LiAg$_2$Cl$_3$ [#65]
functional: PBEsol
remark: doubtful: it relaxed to a cell whose proportions differ from the given one's by over 8%
extinction coefficient at 193 nm: 0.797
long-wavelength index of refraction (isotropic average): 2.153

ScWN3 [Pmc21]
functional: PBEsol
extinction coefficient at 193 nm: 2.142

BaHfSe$_3$ [#38]
functional: PBEsol
extinction coefficient at 193 nm: 1.999

Pb2AgCuS2F2 [P-4m2]
functional: PBEsol
extinction coefficient at 193 nm: 2.001

Pb$_2$AlTaO$_6$ [#123]
functional: PBEsol
extinction coefficient at 193 nm: 2.107

β′-TaRu
functional: PBEsol
remark: doubtful: two programs disagree under PBEsol
extinction coefficient at 193 nm: 2.914

Cs$_2$MoF$_6$ [#164]
functional: PBEsol
remark: doubtful: two programs disagree under PBEsol
extinction coefficient at 193 nm: 0.856

BeCd3Se2Te2 [Pmm2]
functional: SG4
extinction coefficient at 193 nm: 2.160

BaHfAs$_2$O$_8$ [#164]
functional: PBEsol
extinction coefficient at 193 nm: 0.984

CsIF$_6$ [#148]
functional: HSE06
remark: doubtful: two programs disagree under PBEsol
extinction coefficient at 193 nm: 0.229

beta-BeO, +2% biaxial strain parallel to (100)
functional: HSE06+BSE
extinction coefficient at 193 nm: 0.000

CuAlS2 [Pmn21]
functional: HSEsol
remark: doubtful
extinction coefficient at 193 nm: 0.855

Hf$_2$Ir$_2$Co$_2$ZnIn [#115]
functional: r²SCAN
remark: doubtful: two programs disagree under PBEsol
extinction coefficient at 193 nm: 2.207

Sr2Al2O5 [P4/mmm]
functional: PBEsol
extinction coefficient at 193 nm: 0.428

Hf$_2$Fe$_2$Ir$_2$AlGa [#115]
functional: r²SCAN
remark: doubtful: two programs disagree under PBEsol
extinction coefficient at 193 nm: 2.382

CuBSSe [#9]
functional: PBEsol
extinction coefficient at 193 nm: 1.831

SiGeO$_4$ [#82]
functional: HSE06
remark: doubtful: two programs disagree under PBEsol
extinction coefficient at 193 nm: 0.000

InAlCl$_6$ [#5]
functional: rev-vdW-DF2
extinction coefficient at 193 nm: 0.402

fergusonite LuNbO4 [C2/c], +4.5% biaxial strain in the (001) plane
functional: PBEsol
remark: doubtful
extinction coefficient at 193 nm: 0.937

Na$_2$BeGeAs$_2$ [#156]
functional: PBEsol
extinction coefficient at 193 nm: 2.289

CsKGe2Sb2 [P3m1]
functional: PBEsol
extinction coefficient at 193 nm: 1.808

Cs$_2$GaH$_4$F [#123]
functional: PBEsol
extinction coefficient at 193 nm: 0.840

CdZnS$_2$ [#38]
functional: PBEsol
remark: doubtful: two programs disagree under PBEsol
extinction coefficient at 193 nm: 2.039

SrB2PtO6 [R-3]
functional: PBEsol
remark: doubtful: two programs disagree under PBEsol
extinction coefficient at 193 nm: 0.660